{"formula": "4H-SiC", "sg": "P63mc", "case": "C on Si's site next to Mg on Si's site, 4H polytype, charge +1, spin 3/2, on the hexagonal site of Si and the quasi-cubic site of Si, about Cs symmetry, nucleus: Mg with 4 C at 2.13 to 2.24 Å, part of the defect, 3.02 Å from the atom with the most spin", "xc": "PBEsol on HSE06 geometries", "remark": "the isotropic part lacks core polarization", "²⁵Mg isotropic hyperfine coupling constant [MHz]": 2.50, "b(²⁵Mg) = (A∥ − a)/2 [MHz]": 0.66}
{"formula": "wurtzite AlN", "case": "Al-site Ir, total magnetization (μB): 2 for q = -2, 1 for q = -3, metastable minimum for q = -3", "xc": "DFT-HSE06", "remark": "such barriers missed their lab check, and real ones can be far lower", "classical electron trapping barrier from configuration-coordinate potential energy curves, defect charge -2 before capture [eV]": 0.03, "non-radiative electron-capture barrier by Marcus theory, starting from charge state -2 [eV]": 0.03}
{"formula": "In-Ga-Zn oxide (amorphous, 1:2:1 metal atomic ratio)", "case": "O atom (bonded to 1 In, 1 Ga and 2 Zn; 2.84 Å from the defect) at interstitial H (charge -1; as H on metal; nearest metals Zn at 1.7 Å, Ga at 1.9 Å, Zn at 2.4 Å, Ga at 2.5 Å and In at 3.4 Å)", "xc": "HSE06 on r2SCAN geometries", "remark": "such values missed their lab check; a learned potential made the glass; usually not the lowest form at this charge", "¹⁷O quadrupolar coupling constant C_Q [MHz]": 3.73}
{"formula": "amorphous In2O3", "case": "In atom (bonded to 6 O at 2.05 to 2.46 Å), defect-free, quenched sample 7", "xc": "HSE06 on r2SCAN geometries", "remark": "such values missed their lab check, which had only other elements; a learned potential made the glass; the sign means little, as η is near 1", "C_Q(¹¹⁵In) [MHz]": 121}
{"formula": "Nb diffusion along the Σ3(111)[11̄0] symmetric tilt GB in bcc Mo", "xc": "RPBE", "remark": "the same calculation in r2SCAN missed its lab check", "ΔE_seg (reference: most stable solute site in bulk Mo, negative = segregation favored) [eV]": -0.04}
{"formula": "oxygen vacancy close to the interface between amorphous SiO₂ and (2̄01) β-Ga₂O₃", "case": "6.1 Å into the β-Ga2O3 from interface 1, at a site bonded to 4 Ga, Fermi level at the VBM of β-Ga2O3, against O2 molecules", "xc": "DFT-r2SCAN", "remark": "one site in one model; not converged with the cell's size; not checked against measurements", "E_f (q = +2) [eV]": 0.32}
{"formula": "pristine palladium (111) substrate", "case": "surface Pd atom (bonded to H and 9 Pd, and to B of the adsorbate; 0.1 Å above the adsorbate-free surface's top heavy atom; one of 2 alike) beside reacted B2H6 (split into B2H5 (on Pd) and H (on Pd)), adsorbate coverage of 0.95 per nm²", "xc": "RPBE ΔSCF on r2SCAN+rVV10 geometries", "remark": "its lab check passed, but had no case like this; other products may be lower", "Pd 3d5/2 binding energy (referenced to the Fermi level, calibrated to one measured line) [eV]": 335.60, "Pd 3d5/2 relative binding energy (substrate line set to zero) [eV]": 0.52}
{"formula": "hydroxylated wz-ZnO(0001) (5.6 μ-OH nm⁻²)", "case": "O atom (in C3H7O; bonded to C, and to Zn of the surface; accepting 2 H bonds from O) of reacted iPrOH (split into C3H7O (on Zn) and H (on O)), adsorbate coverage of 0.92 per nm²", "xc": "r2SCAN ΔSCF on r2SCAN+rVV10 geometries", "remark": "the slab has an unscreened polarization field; the slab's own field lowers the top's lines by roughly 0.2 eV against the substrate's; other products may be lower", "binding energy Eb of the oxygen 1s level with respect to the vacuum level of the surface without adsorbates (calibrated to one measured line) [eV]": 533.89, "O 1s relative binding energy (substrate line set to zero) [eV]": 0.62, "O 1s XPS shift due to initial-state effects, measured from the substrate's own peak [eV]": -0.29}